Simulation summary

optB88-vdW//r2SCAN+rVV10 predicts that the reaction O-H* + Hf(OtBu)4 → O-Hf(OtBu)3* + tBuOH (Hf(OtBu)4 = tetrakis(tert-butoxo)hafnium) on hydroxylated monoclinic ZrO$_{2}$($\bar{1}$11) with 4.5 bridging OH nm⁻² (1.33 nm² cell) (remark: r2SCAN+rVV10 missed its lab check on barriers; includes a rearrangement of the surface) has an activation barrier (from the adsorbed state) of 0.42 eV.
ωB97M-V//ωB97X-D3(BJ) gives the gas-phase dissociative electron attachment e⁻ + GaMe2Cl → GaMeCl⁻ + CH3 (remark: not checked against measurements) a thermochemical threshold energy at 0 K of 1.29 eV.
scalar-relativistic CCSD(T) gives an isolated pair of neutral N and K atoms (lowest electronic state found, spin-unrestricted) (remark: unlike r2SCAN's) a net number of unpaired spins (0.15 Å apart) of 0.00, a net number of unpaired spins (0.2 Å apart) of 0.00, a net number of unpaired spins (0.25 Å apart) of 0.00 and a net number of unpaired spins (0.3 Å apart) of 0.00.
HSE06 on r2SCAN+rVV10 geometries predicts that monoclinic ZrO$_{2}$, space group P21/c, doped with ytterbium (6.25% of cation sites) and containing 1.56% compensating oxygen vacancies (stress-free, one quasi-random Zr30Yb2O63 cell) (remark: not checked against measurements; 4f levels left out) has a calculated band gap (counting any defect levels) of 5.0 eV.
r2SCAN+rVV10 gives the reaction MoO2Br* + H2 → MoHOBr(OH)* on surface product of MoO$_{2}$Br$_{2}$ + N-H* → N-MoO$_{2}$Br* + HBr on a-Si$_{3}$N$_{4}$ with 4.3 NH$_{2}$ and 4.3 NH sites per square nanometer (1.16 nm² cell) (remark: one patch of a glass that a learned potential made; the precursor's own reaction is doubtful; the slab has a lower form) a Bader charge of the reacting Mo atom at the transition state of 2.46 e and a Bader charge of the reacting O atom at the transition state of -0.94 e.
transition-state theory on r2SCAN+rVV10 gives the reaction W(CO)6 → W(CO)5* + CO* on clean TiN (100) facet (1.16 nm² cell, gas at 10 Pa) (remark: this method missed its lab check on sticking probabilities; the product can fall back, so it assumes a further step that takes 1 s) a log10 of the net rate per site in s⁻¹, ignoring competing reactions (150 °C) of 1.3, a log10 of the net rate per site in s⁻¹, ignoring competing reactions (250 °C) of 1.1, a log10 of the net rate per site in s⁻¹, ignoring competing reactions (350 °C) of -0.8 and a log10 of the net rate per site in s⁻¹, ignoring competing reactions (450 °C) of -2.7.
transition-state theory on rev-vdW-DF2//r2SCAN+rVV10 gives the reaction Hf(NMe2)4 → Hf(NMe2)3* + NMe2* (Hf(NMe2)4 = tetrakis(dimethylamido)hafnium) at a full inhibitor layer of butylphosphonic acid (bound by BuPO3H2 → PC4H10O3* + ½ H2; 5.4 per nm²) on Cu(111) (clean surface) (1.48 nm² cell, gas at 10 Pa) (remark: not checked against measurements; a surface atom is drawn up, over an unknown barrier; from a constrained structure, not a true saddle; its electronic state is in doubt; with estimated vibrations) a log10 of the rate constant of the reaction from the adsorbed state in s⁻¹ (250 °C) of -27.6.
RPBE//r2SCAN+rVV10 predicts that the reaction Al* + 3 F* + 3 SiH4(g) → Al vacancy + AlH3(g) + 3 SiH3F(g) at a top Al atom (originally bonded to 5 F) on (11$\bar{2}$0) facet of α-AlF$_{3}$ (1.39 nm² cell) (remark: r2SCAN+rVV10 missed its lab check on which materials etch) has an overall reaction energy per atom removed of 4.11 eV.
r2SCAN+rVV10 gives a 4-layer stack of InSe in AbbA BaaB AccA CaaC stacking (sites lettered from the bottom, anions in capitals) a spacing between the facing atomic planes of layers 1 and 2 (from the bottom) of 3.161 Å, a spacing between the facing atomic planes of layers 2 and 3 (from the bottom) of 3.115 Å and a spacing between the facing atomic planes of layers 3 and 4 (from the bottom) of 3.161 Å.
PBEsol predicts that Be-doped rock-salt MgO (4 Be replacing Mg in 16 formula units) (one quasi-random cell, (111) film clamped to the lattice of TiN, space group P1) (remark: not checked against measurements; for one orientation of the dopants) has a strain energy relative to the stress-free cell of 1.6 meV per formula unit, a mean in-plane stress (positive if tensile) of 2.1 GPa and an imposed biaxial strain (positive if tensile) of 0.69 %.
RPBE//r2SCAN+rVV10 gives the reaction AlBr2* + F* → Al vacancy + AlFBr2(g) at a top Al atom (originally bonded to 3 O and 3 F) on (0001) surface of fluorinated α-Al$_{2}$O$_{3}$, 15.3 F atoms/nm² (1.37 nm² cell) (remark: not checked against measurements; a state may be metastable) a desorption energy of the etch product of -0.79 eV.
PBEsol gives chemical (antisite) disorder in tungsten disilicide (I4/mmm) (long-range order parameter 0.50, where 1 is ordered and 0 random) (remark: the lattice partly rebuilt itself on relaxing; a cell changed shape, which a film might not allow) a root-mean-square displacement of the atoms from their lattice sites of 0.48 Å and a largest principal strain against the perfect crystal at equal volume (in any cell, uncertain by up to 2 points) of 4.3 %.
r2SCAN+rVV10 gives acetic acid adsorbed on fluorinated β-Ga2O3(010), with 2.9 terminal F and 8.7 bridging F per nm² (coverage 0.73 per nm², intact) (remark: the surface is metastable, as it has a lower form) a deformation energy of the surface of 0.52 eV, a deformation energy of the adsorbate of 0.20 eV, an interaction energy of the deformed adsorbate and surface of -2.61 eV and a nonlocal dispersion term of the adsorption energy of -0.31 eV.
r2SCAN predicts that a Ga atom (bonded to 4 O; 3.94 Å from the defect) at interstitial H (charge -1; as H on metal; nearest metals Ga at 1.5 Å, Ga at 2.5 Å, Zn at 2.8 Å, Ga at 3.3 Å and Ga at 3.4 Å) in amorphous InGaZnO4 of low density (5.53 g/cm³) (remark: such values missed their lab check; a learned potential made the glass; usually not the lowest form at this charge; includes a lasting rearrangement of the glass) has a quadrupole coupling C_Q of ⁷¹Ga of -19.9 MHz and a field-gradient asymmetry η of 0.01.
r2SCAN+rVV10 predicts that the initially clean (10$\bar{1}$0) facet of wurtzite-phase ZnO with HCl adsorbed to an areal density of 6.0 × 10¹⁴ cm⁻² (1.34 nm² cell) has a mean Bader charge before the modification (surface Zn bonded to 2 Cl of the added atoms) of 1.24 e, a mean Bader charge after the modification (surface Zn bonded to 2 Cl of the added atoms) of 1.28 e, a mean length of the intact back bonds to O before the modification (surface Zn bonded to 2 Cl of the added atoms) of 1.888 Å and a mean length of the intact back bonds to O after the modification (surface Zn bonded to 2 Cl of the added atoms) of 2.064 Å.
ωB97M-V//ωB97X-D3(BJ) predicts that gaseous Mo(CO)2(PF3) (name: dicarbonyl(trifluorophosphine)molybdenum) has a ground-state spin multiplicity of 1.
r2SCAN gives 4H-SiC (space group P6₃mc) in which As replaces 2.78% of the C atoms (1.3×10²¹ cm⁻³) (periodic array of neutral dopants, site beside 4 Si (hexagonal), at the undoped r2SCAN lattice, a competing form, moved to the site beside 4 Si (quasi-cubic), site symmetry 3m) (remark: not checked against measurements) an energy relative to the preferred form with site symmetry 3m of 0.03 eV, a mean nearest-neighbor distance of As of 2.189 Å, a shortest nearest-neighbor distance of As of 2.186 Å, a longest nearest-neighbor distance of As of 2.197 Å and a displacement of As from the lattice site of 0.03 Å.
r2SCAN + Boltzmann transport with a constant mean free path predicts that Zr$_{5}$Sn$_{3}$Si (P6$_{3}$/mcm) (r2SCAN structure) (remark: not checked against measurements) has a transverse orbital magnetoresistance Δρ/ρ (averaged over three axes, with field times mean free path at 100 T nm) of 4.0 %, a transverse orbital magnetoresistance Δρ/ρ (averaged over three axes, with field times mean free path at 1000 T nm) of 79 %, a longitudinal orbital magnetoresistance Δρ/ρ (averaged over three axes, with field times mean free path at 100 T nm) of 1.9 % and a longitudinal orbital magnetoresistance Δρ/ρ (averaged over three axes, with field times mean free path at 1000 T nm) of 24 %.
r2SCAN gives interstitial O near the Si(001)/Si$_{4}$O$_{5}$N$_{2}$ interface (8.1 Å into the Si from interface 1, bonded to 2 Si at charge 0) (remark: one site in one model; shallow levels aren't counted) a stable charge across the gap of Si of 0.00 e.
r2SCAN molecular dynamics predicts that the recoil ejection of Cl from the surface of initially bare monoclinic HfO2(-111), then modified (added HCl: 3.1 per nm²) (kick along the outward normal to the Cl atom, which has 1 Cl-Hf bond to the surface and is outermost, 1.31 nm² cell at 0 K, one trajectory after a recoil of 6.016 eV) (remark: the fragment may still share charge with the slab where its flight was stopped) has a magnetic moment within the Cl's atomic spheres (at 10.3 fs) of 0.00 μB, a magnetic moment within the Cl's atomic spheres (at 19.3 fs) of 0.00 μB, a magnetic moment within the Cl's atomic spheres (at 29.8 fs) of 0.00 μB, a magnetic moment within the Cl's atomic spheres (at 41.8 fs) of 0.00 μB and a magnetic moment within the Cl's atomic spheres (at 53.8 fs) of 0.00 μB.
LDA predicts that aluminum-doped TiO$_{2}$ anatase (2 Al in place of titanium and 1 vacant oxygen site in 8 formula units) (lowest arrangement found, stress-free, space group P-1, the ideal anatase cell's axes a ≤ b, single domain at 0 K and fixed strain) (remark: the same calculation in r2SCAN+rVV10 missed its lab check; the anatase cell is partly reconstructed; a lower form of the anatase cell exists; its symmetry isn't settled) has a permittivity between fields of ±1 MV/cm (along b) of 20.7, a polarization induced by 1 MV/cm (along b) of 1.74 μC/cm² and an energy density stored at 1 MV/cm (along b) of 0.87 J/cm³.
PBEsol + defect scattering theory gives Ta on Si's site in CoSi (P213) (remark: not checked against measurements; only the initial slope, as a whole at.% may add far less; may not be converged with the cell's size) a residual resistivity in the dilute limit of 70.0 μΩ cm per at.%.
PBEsol predicts that the band of the Si-O stretch of OH bonded to Si (mixed with the motion of the slab's own bonds; the lower in wavenumber of 2 such; one mode per cell) at the reacting site after the step O-H* + SiMe2(NMe2)2 → O-SiMe2(NMe2)* + HNMe2 on α-cristobalite SiO$_{2}$(101) with a single-silanol density of 4.9 nm⁻² (1.6 nm² cell) (remark: such values missed their lab check in r2SCAN+rVV10; the product may have lower forms) has a harmonic wavenumber of 891 cm-1.
r2SCAN with semicore states predicts that an O atom (bonded to 3 In at 2.03 to 2.09 Å) in amorphous In-Ga-Zn oxide (In:Ga:Zn = 3:1:1) (defect-free, quenched sample 2) (remark: such values missed their lab check; a learned potential made the glass) has a quadrupole coupling C_Q of ¹⁷O of 4.93 MHz.